DFT results

- Ti15S28 [P-3, No. 147]: r²SCAN+rVV10 density 3.31 g/cm³, energy above competing phases -3 meV/atom, cohesive energy 5.27 eV/atom, states at Fermi level 0.39 per eV per atom
- stannite Cu2HgSnSe4 [I-42m]: r²SCAN shear modulus 22 GPa, Young's modulus 58 GPa
- NiAl2Te4 [R-3m, No. 166]: r²SCAN+rVV10 formation energy -0.40 eV per atom
- SrPdO3 [P63cm, No. 185]: r²SCAN+rVV10 density 6.01 g/cm³, energy above competing phases -13 meV/atom, cohesive energy 4.68 eV/atom
- GeOsS [P212121, No. 19]: r²SCAN+rVV10 net magnetic moment 0.00 μB per atom
- ε-zirconium(II) hydride [I4/mmm, No. 139]: r²SCAN density 5.64 g/cm³, energy above competing phases -58 meV/atom, cohesive energy 4.09 eV/atom, states at Fermi level 0.18 per eV per atom [experiment: density = 5.6 g/cm³ (298 K), cohesive energy = 4.19 eV per atom]
- (001)-oriented Fe15Co12Cu2Ga3 surface [P4/mmm, No. 123], slab: large: r²SCAN adsorption energy of H by r2SCAN -0.40 eV, adsorption energy of N by r2SCAN -1.52 eV, adsorption energy of H less that of N by r2SCAN 1.12 eV
- CuZr2O5 [P21/c]: r²SCAN+U+rVV10 formation energy -3.02 eV per atom
- RbGd2H2S2 [P63/mmc], (0001) surface: r²SCAN surface energy 0.50 J/m²
- NaLiBe3O4 [I4/m]: DD-RSH-CAM computed excess of the least direct gap over the band gap by DD-RSH-CAM 0.21 eV
- gallium orthovanadate [C2/m, No. 12]: r²SCAN mean surface energy of the equilibrium shape 0.60 J/m², share of the equilibrium shape on its main form of face 41 %, flatness of the equilibrium shape 1.48, elongation of the equilibrium shape 1.03, sphericity of the equilibrium shape 0.85, formation energy of a 5 nm particle -2.248 eV per atom
- Ti39N41 [P-3m1, No. 164]: r²SCAN formation energy -1.87 eV per atom
- (01-12)-oriented cadmium orthoborate surface [R-3c, No. 167]: r²SCAN ionization potential 6.16 eV
- Ti4O [Pmmm]: r²SCAN bulk modulus 145 GPa
- Re3RuO [P-3m1, No. 164]: r²SCAN density 16.55 g/cm³, energy above competing phases 27 meV/atom, cohesive energy 6.87 eV/atom, states at Fermi level 0.47 per eV per atom
- Ba2TaSbO6 [R3, No. 146]: r²SCAN bulk modulus 59 GPa